Computed values

1. Bi2PuO4Te in P4/mmm: DFT-r2SCAN Pu-site μ_spin magnitude (incl. SOC) 3.62 μ_B, spin contribution to the total magnetic moment with SOC 3.96 μB per formula unit
2. Na3 O6 Sr2 U1 in #12: r²SCAN+U U-site μ_spin magnitude (incl. SOC) 0.84 μ_B, spin contribution to the total magnetic moment with SOC 0.95 μB per formula unit
3. Fe2 Ni5 Pt2 in #12: DFT-r2SCAN Fe-site μ_spin magnitude (incl. SOC) 3.12 μ_B, Ni-site μ_spin magnitude (incl. SOC) 0.82 μ_B, Pt-site μ_spin magnitude (incl. SOC) 0.30 μ_B, spin contribution to the total magnetic moment with SOC 10.35 μB per formula unit
4. Ti4Pt2Zn5 in P2/m: DFT-r2SCAN Ti-site μ_spin magnitude (incl. SOC) 0.70 μ_B, spin contribution to the total magnetic moment with SOC 0.05 μB per formula unit
5. Rb2Fe2US4 in C2/m: DFT-r2SCAN Fe-site μ_spin magnitude (incl. SOC) 3.01 μ_B, U-site μ_spin magnitude (incl. SOC) 2.10 μ_B, spin contribution to the total magnetic moment with SOC 4.10 μB per formula unit
6. ScHfZn2 in P4/mmm: DFT-r2SCAN Sc-site μ_spin magnitude (incl. SOC) 0.17 μ_B, Hf-site μ_spin magnitude (incl. SOC) 0.15 μ_B
7. Co1 Hf2 Zr1 in #123: DFT-r2SCAN Co-site μ_spin magnitude (incl. SOC) 1.46 μ_B, spin contribution to the total magnetic moment with SOC 1.17 μB per formula unit
8. Ag1 Br8 Fe2 Tl1 in #12: r²SCAN+U+rVV10 Fe-site μ_spin magnitude (incl. SOC) 3.86 μ_B
9. Am1 Cl3 in #176: DFT-r2SCAN Am-site μ_spin magnitude (incl. SOC) 5.64 μ_B, spin contribution to the total magnetic moment with SOC 5.83 μB per formula unit
10. Cl1 F4 Li1 Pu1 in #12: DFT-r2SCAN Pu-site μ_spin magnitude (incl. SOC) 3.30 μ_B
11. CrMo2Te4Se2 in R3m: r²SCAN+rVV10 Cr-site μ_spin magnitude (incl. SOC) 2.47 μ_B
12. Hf3 Mn2 Ru1 in #65: DFT-r2SCAN Hf-site μ_spin magnitude (incl. SOC) 0.16 μ_B, spin contribution to the total magnetic moment with SOC 2.18 μB per formula unit
13. Tl3AgNp2S6 in C2/m: r²SCAN+rVV10 Np-site μ_spin magnitude (incl. SOC) 2.77 μ_B
14. SrRhTeO6 in P312: DFT-r2SCAN Rh-site μ_spin magnitude (incl. SOC) 0.51 μ_B, spin contribution to the total magnetic moment with SOC 0.99 μB per formula unit
15. Li2 Np1 S6 Sc2 in #12: DFT-r2SCAN Np-site μ_spin magnitude (incl. SOC) 2.74 μ_B
16. Np3 O12 Pu1 Rb4 in #69: DFT-r2SCAN Pu-site μ_spin magnitude (incl. SOC) 3.28 μ_B, spin contribution to the total magnetic moment with SOC 3.82 μB per formula unit